First-principles data

## orthorhombic TiBaO₃ (Amm2), neutral Ti vacancy defect, 30-atom host supercell, chemical potentials taken from the elemental phases
MACE-MPA-0 (machine-learned potential) results
E_form: 13.47 eV

## rock salt CsCl (Fm3̄m), Rb substituting for Cs, 1 of 16 replaced
SevenNet-0 (machine-learned potential) results
energy of substitution: -0.01 eV

## HfZrTaSe6, Bi substituting for Se (next to 2 Ta and 1 Zr) in a sheet, 1 in 18
GGA-PBEsol results
electronic density of states near the Fermi level (within about 0.4 eV): 0.336 states/eV per atom

## monoclinic Y₂GeSiO₇ (Cm), N substituting for O (site 1 of 5), 1 of 21 replaced
GGA-PBE results
total spin magnetic moment of the cell: 1 μ_B
largest atomic spin magnetic moment: 0.565 μ_B

## Si₂N₂O, (110) thin film, ca. 14 Å thick
revPBE+D3 results
IP: 6.55 eV

## Sn2Sb4S3Te5 (Pm)
rev-vdW-DF2 results
mean Sn NN distance: 2.668 Å

## hexagonal Pt₅Ba (P6/mmm), biaxially strained by -1.5% in the (0001) plane
GGA-PBE results
electronic density of states near the Fermi level (within about 0.4 eV): 0.724 states/eV per atom

## monoclinic BiPt₂P₃ (P2₁)
GGA-PBEsol results
mass density: 10.81 g/cm^3
avg. NN distance rNN: 2.357 Å
unit cell dimension a: 5.966 Å
unit cell dimension b: 5.959 Å
c lattice constant: 5.990 Å
β (conventional cell): 93.09 °

## Pd₃Pt₂, (100) thin film, thickness ≈ 8 Å, indexed as {211} in the underlying cubic cell, Ni substituted for the outermost Pd
GGA-PBE results
avg. NN distance rNN: 2.607 Å
distance between the outermost atomic planes: 6.563 Å
nearest-neighbor distance between a substituted site and the rest of the film: 2.522 Å

## (101̄0) trigonal AlIn₂P₃ surface (P3̄m1), 9.9-Å-thick slab
GGA-PBE results
work function φ: 4.35 eV

## monoclinic Cd₃TeSSe (Cm)
r²SCAN results
volume: 29.6 A^3/atom

## trigonal ordered HfS₁.₈Se₀.₂ (P3m1), neutral S vacancy defect (site 8 of 9), 45-atom host supercell, chemical potentials taken from the elemental phases
PBE+D3(BJ) results
E_form: 4.13 eV

## orthorhombic V₂Ti₂ZrN₅ (Immm)
PET-OMat-S (machine-learned potential) results
formation energy: -1.44 eV/atom

## orthorhombic FeGeSi (Ima2)
SevenNet-0 (machine-learned potential) results
formation energy: -0.22 eV/atom

## PbSiGe2 (P3m1), (11-20) surface, 8.3 Å film
GGA-PBE results
remark: doubtful: the gap is so narrow that the bands may be crossed or inverted
computed Eg (direct): 0.404 eV

## cubic ordered Si₀.₆₂₅Ge₀.₃₇₅ (P4̄3m), neutral Si vacancy defect (next to 3 Ge and 1 Si), periodic cell with 32 atoms
GGA-PBEsol results
remark: doubtful
total spin magnetic moment of the cell: 0.275 μ_B
largest atomic spin magnetic moment: 0.054 μ_B